Computed values

crystal  space group  method  bulk modulus [GPa]
ZnAgGaTe3  Cm  PET-MAD-S 1.6 (machine-learned potential)  45
PbTi2Zr2Sb  I4mm, No. 107  HSE06  120
HfWTiN3  P-3m1  PET-OMAD-S (machine-learned potential)  293
AlAuTi  Immm, No. 71  PET-OMAD-S (machine-learned potential)  131
In3Zr6CAs2  Cm, No. 8  MACE-MPA-0 (machine-learned potential)  96
NiCaCN  P4/nmm, No. 129  MACE-MPA-0 (machine-learned potential)  128
Sc2Ir3Zn  P-3m1  HSE06  191
Ta3Mg  P4/mmm  HSE06  113